When *CCF3 → *CCF2 + *F over Ir(111) is calculated with harmonic transition-state theory on optB88-vdW//rev-vdW-DF2 (remark: the same calculation in rev-vdW-DF2 missed its lab check on barriers), the log10 of the forward rate constant in s⁻¹ (200 °C) is 1.2, the log10 of the forward rate constant in s⁻¹ (300 °C) is 3.2, the log10 of the forward rate constant in s⁻¹ (400 °C) is 4.7 and the log10 of the backward rate constant in s⁻¹ (300 °C, per site at unit coverages) is 7.0.

We ran harmonic transition-state theory on RPBE//rev-vdW-DF2 on *CH2CCH → *CHCCH + *H over Ru(10-11) and found that its log10 of the forward rate constant in s⁻¹ (200 °C) is 10.2, its log10 of the forward rate constant in s⁻¹ (300 °C) is 10.8, its log10 of the forward rate constant in s⁻¹ (400 °C) is 11.1 and its log10 of the backward rate constant in s⁻¹ (300 °C, per site at unit coverages) is 6.4.

When *CH3CC → *CH2CC + *H on RuAl(100) (Al-terminated) is calculated with harmonic transition-state theory on optB88-vdW//rev-vdW-DF2 (remark: the same calculation in rev-vdW-DF2 missed its lab check on barriers), the log10 of the forward rate constant in s⁻¹ (200 °C) is -2.9, the log10 of the forward rate constant in s⁻¹ (300 °C) is -0.3, the log10 of the forward rate constant in s⁻¹ (400 °C) is 1.5 and the log10 of the backward rate constant in s⁻¹ (300 °C, per site at unit coverages) is 1.0.

We ran harmonic transition-state theory on RPBE//rev-vdW-DF2 on the reaction Mo(OH)Cl4* + H* → MoCl4* + H2O* on Mo(321) (remark: only an estimate, as no saddle converged) and found that its log10 of the forward rate constant in s⁻¹ (200 °C, per site at unit coverages) is 6.6, its log10 of the forward rate constant in s⁻¹ (300 °C, per site at unit coverages) is 8.2 and its log10 of the forward rate constant in s⁻¹ (400 °C, per site at unit coverages) is 9.3.

When the fragmentation of adsorbed CH2NH into CH2 and NH adspecies on Si-terminated TaSi2(10-12) is calculated with harmonic transition-state theory on RPBE//rev-vdW-DF2 (remark: the surface itself rearranges), the log10 of the forward rate constant in s⁻¹ (200 °C) is 3.0, the log10 of the forward rate constant in s⁻¹ (300 °C) is 4.8, the log10 of the forward rate constant in s⁻¹ (400 °C) is 6.1, the log10 of the backward rate constant in s⁻¹ (300 °C, per site at unit coverages) is -3.5 and the log10 of the reaction probability per collision from the gas (300 °C) is -3.4.

We ran harmonic transition-state theory on optB88-vdW//rev-vdW-DF2 on the reaction HiPr-amd* → iPr-amd* + H* on Ni/Si-terminated NiSi(111) (HiPr-amd: N,N'-diisopropylacetamidine, iPr-amd: N,N'-diisopropylacetamidinate) (remark: the same calculation in rev-vdW-DF2 missed its lab check on barriers) and found that its log10 of the forward rate constant in s⁻¹ (200 °C) is 8.0, its log10 of the forward rate constant in s⁻¹ (300 °C) is 8.9, its log10 of the forward rate constant in s⁻¹ (400 °C) is 9.5, its log10 of the backward rate constant in s⁻¹ (300 °C, per site at unit coverages) is 3.5 and its log10 of the reaction probability per collision from the gas (300 °C) is 0.0.

We ran harmonic transition-state theory on optB88-vdW//rev-vdW-DF2 on the reaction cyclo[CH2CH2CH2CH2CHCH]* → cyclo[CH2CH2CH2CHCHCH]* + H* on Si-terminated C49-TiSi2(021) (axes a < c < b) (remark: the same calculation in rev-vdW-DF2 missed its lab check on barriers) and found that its log10 of the forward rate constant in s⁻¹ (200 °C) is 3.5, its log10 of the forward rate constant in s⁻¹ (300 °C) is 5.3, its log10 of the forward rate constant in s⁻¹ (400 °C) is 6.5 and its log10 of the reaction probability per collision from the gas (300 °C) is -2.8.

When the surface step Si3H8* + I* ⟶ SiH3SiH2SiH2* + HI* on tetragonal MoSi2(112) terminated by Si is calculated with harmonic transition-state theory on rev-vdW-DF2 (remark: this method missed its lab check on barriers), the log10 of the forward rate constant in s⁻¹ (200 °C, per site at unit coverages) is 1.2, the log10 of the forward rate constant in s⁻¹ (300 °C, per site at unit coverages) is 3.1, the log10 of the forward rate constant in s⁻¹ (400 °C, per site at unit coverages) is 4.5 and the log10 of the backward rate constant in s⁻¹ (300 °C, per site at unit coverages) is 8.4.

We ran harmonic transition-state theory on rev-vdW-DF2 on the reaction Ir(CO)2* → Ir(CO)* + CO* on Si-terminated IrSi(011) (axes b < a < c) (remark: this method missed its lab check on barriers; the barrier may be too low, as DFT didn't follow the whole path) and found that its log10 of the forward rate constant in s⁻¹ (200 °C) is -0.7, its log10 of the forward rate constant in s⁻¹ (300 °C) is 1.5, its log10 of the forward rate constant in s⁻¹ (400 °C) is 3.1 and its log10 of the backward rate constant in s⁻¹ (300 °C, per site at unit coverages) is 6.3.

When the reaction SiCl3N(CH3)2* → N(CH3)2* + SiCl3* on Si-terminated NiSi2(111) is calculated with harmonic transition-state theory on optB88-vdW//rev-vdW-DF2 (remark: the same calculation in rev-vdW-DF2 missed its lab check on barriers; only an estimate, as no saddle converged; further bonds break past the saddle), the log10 of the forward rate constant in s⁻¹ (200 °C) is 3.6, the log10 of the forward rate constant in s⁻¹ (300 °C) is 4.9, the log10 of the forward rate constant in s⁻¹ (400 °C) is 5.8, the log10 of the backward rate constant in s⁻¹ (300 °C, per site at unit coverages) is -2.0 and the log10 of the reaction probability per collision from the gas (300 °C) is -6.5.

When the reaction Ti(N(CH3)2)2N* + H* → Ti(N(CH3)2)N* + HN(CH3)2* on N/Ti-terminated TiN(100) is calculated with harmonic transition-state theory on r2SCAN+rVV10//rev-vdW-DF2 (remark: the same calculation in rev-vdW-DF2 missed its lab check on barriers; the saddle is only one stage's, and another may be higher; DFT didn't follow the whole path), the log10 of the forward rate constant in s⁻¹ (200 °C, per site at unit coverages) is -6.6, the log10 of the forward rate constant in s⁻¹ (300 °C, per site at unit coverages) is -3.1, the log10 of the forward rate constant in s⁻¹ (400 °C, per site at unit coverages) is -0.6 and the log10 of the backward rate constant in s⁻¹ (300 °C, per site at unit coverages) is 7.7.

We ran harmonic transition-state theory on optB88-vdW//rev-vdW-DF2 on the surface reaction MoO(NH)Cl3(ads) → MoONCl3(ads) + H(ads) on the Mo/N-terminated (001) plane of β-Mo2N (remark: the same calculation in rev-vdW-DF2 missed its lab check on barriers; a much lower path may exist) and found that its log10 of the forward rate constant in s⁻¹ (200 °C) is -3.3, its log10 of the forward rate constant in s⁻¹ (300 °C) is -0.2, its log10 of the forward rate constant in s⁻¹ (400 °C) is 1.9 and its log10 of the backward rate constant in s⁻¹ (300 °C, per site at unit coverages) is 4.0.

When the reaction AlH3I* + TaI4* → TaHI4* + AlH2I* on Al-terminated Al3Ta(110) is calculated with harmonic transition-state theory on RPBE//rev-vdW-DF2, the log10 of the forward rate constant in s⁻¹ (200 °C, per site at unit coverages) is 2.4, the log10 of the forward rate constant in s⁻¹ (300 °C, per site at unit coverages) is 4.3, the log10 of the forward rate constant in s⁻¹ (400 °C, per site at unit coverages) is 5.6 and the log10 of the backward rate constant in s⁻¹ (300 °C, per site at unit coverages) is 4.3.

We ran harmonic transition-state theory on r2SCAN+rVV10//rev-vdW-DF2 on the reaction TiCpCl3* + H* → TiCpCl2* + HCl* on Al-terminated Al3Ti(110) (remark: the same calculation in rev-vdW-DF2 missed its lab check on barriers; may include the slab's own magnetism; only an estimate, as no saddle converged) and found that its log10 of the forward rate constant in s⁻¹ (200 °C, per site at unit coverages) is 2.6, its log10 of the forward rate constant in s⁻¹ (300 °C, per site at unit coverages) is 4.3, its log10 of the forward rate constant in s⁻¹ (400 °C, per site at unit coverages) is 5.6 and its log10 of the backward rate constant in s⁻¹ (300 °C, per site at unit coverages) is 8.3.

We ran harmonic transition-state theory on RPBE//rev-vdW-DF2 on the reaction tmeda* → CH3N(CH2)CH2CH2N(CH3)CH3* + H* on Si-terminated CoSi2(111) (tmeda: tetramethylethylenediamine) and found that its log10 of the forward rate constant in s⁻¹ (200 °C) is -0.7, its log10 of the forward rate constant in s⁻¹ (300 °C) is 1.6, its log10 of the forward rate constant in s⁻¹ (400 °C) is 3.2, its log10 of the backward rate constant in s⁻¹ (300 °C, per site at unit coverages) is 4.6 and its log10 of the reaction probability per collision from the gas (300 °C) is -19.0.

We ran harmonic transition-state theory on r2SCAN+rVV10//rev-vdW-DF2 on the fragmentation of adsorbed SiI3N(CH3)2 into N(CH3)2 and SiI3 adspecies on Si-terminated NbSi2(10-12) (remark: the same calculation in rev-vdW-DF2 missed its lab check on barriers; only an estimate, as no saddle converged; further bonds break past the saddle) and found that its log10 of the forward rate constant in s⁻¹ (200 °C) is 9.9, its log10 of the forward rate constant in s⁻¹ (300 °C) is 10.4, its log10 of the forward rate constant in s⁻¹ (400 °C) is 10.8, its log10 of the backward rate constant in s⁻¹ (300 °C, per site at unit coverages) is -1.1 and its log10 of the reaction probability per collision from the gas (300 °C) is -0.4.

When CH3CH2CH2(ads) → CH3CH2CH(ads) + H(ads) on Si-terminated PtSi(011) (axes b < a < c) is calculated with harmonic transition-state theory on optB88-vdW//rev-vdW-DF2 (remark: the same calculation in rev-vdW-DF2 missed its lab check on barriers; the barrier may be too low, as DFT didn't follow the whole path), the log10 of the forward rate constant in s⁻¹ (200 °C) is -5.1, the log10 of the forward rate constant in s⁻¹ (300 °C) is -2.0, the log10 of the forward rate constant in s⁻¹ (400 °C) is 0.2 and the log10 of the backward rate constant in s⁻¹ (300 °C, per site at unit coverages) is 4.4.

We ran harmonic transition-state theory on r2SCAN+rVV10//rev-vdW-DF2 on the elementary step Al(CH3)3Cl* + * → Al(CH3)2Cl* + CH3* on Rh(211) (remark: the same calculation in rev-vdW-DF2 missed its lab check on barriers; a pose with a barely broken bond is lower; the slab's lower magnetic state isn't used) and found that its log10 of the forward rate constant in s⁻¹ (200 °C) is 11.4, its log10 of the forward rate constant in s⁻¹ (300 °C) is 11.8 and its log10 of the forward rate constant in s⁻¹ (400 °C) is 12.0.

We ran harmonic transition-state theory on RPBE//rev-vdW-DF2 on the reaction HiPr-amd* → iPr-amd* + H* on Al-terminated θ-CuAl2(001) (HiPr-amd: N,N'-diisopropylacetamidine, iPr-amd: N,N'-diisopropylacetamidinate) and found that its log10 of the forward rate constant in s⁻¹ (200 °C) is 2.9, its log10 of the forward rate constant in s⁻¹ (300 °C) is 4.8, its log10 of the forward rate constant in s⁻¹ (400 °C) is 6.2, its log10 of the backward rate constant in s⁻¹ (300 °C, per site at unit coverages) is -3.0 and its log10 of the reaction probability per collision from the gas (300 °C) is -16.5.

When *SiCl2F → *SiCl2 + *F on Mo3Si(110) (Si-terminated) is calculated with harmonic transition-state theory on optB88-vdW//rev-vdW-DF2 (remark: the same calculation in rev-vdW-DF2 missed its lab check on barriers), the log10 of the forward rate constant in s⁻¹ (200 °C) is 6.0, the log10 of the forward rate constant in s⁻¹ (300 °C) is 7.3, the log10 of the forward rate constant in s⁻¹ (400 °C) is 8.1 and the log10 of the backward rate constant in s⁻¹ (300 °C, per site at unit coverages) is 10.0.

When the reaction AlH(CH3)2* → AlH(CH3)* + CH3* on Al/Sc-terminated Al3Sc(111) is calculated with harmonic transition-state theory on optB88-vdW//rev-vdW-DF2 (remark: the same calculation in rev-vdW-DF2 missed its lab check on barriers), the log10 of the forward rate constant in s⁻¹ (200 °C) is 8.0, the log10 of the forward rate constant in s⁻¹ (300 °C) is 8.8, the log10 of the forward rate constant in s⁻¹ (400 °C) is 9.4, the log10 of the backward rate constant in s⁻¹ (300 °C, per site at unit coverages) is 7.5 and the log10 of the reaction probability per collision from the gas (300 °C) is 0.0.

We ran harmonic transition-state theory on r2SCAN+rVV10//rev-vdW-DF2 on the reaction Ta(N(CH3)2)4(NH)* → Ta(HN(CH3)2)(N(CH3)2)3N* on N-terminated ε-TaN(10-11) (remark: the same calculation in rev-vdW-DF2 missed its lab check on barriers) and found that its log10 of the forward rate constant in s⁻¹ (200 °C) is 5.9, its log10 of the forward rate constant in s⁻¹ (300 °C) is 7.1, its log10 of the forward rate constant in s⁻¹ (400 °C) is 8.0 and its log10 of the backward rate constant in s⁻¹ (300 °C) is 6.2.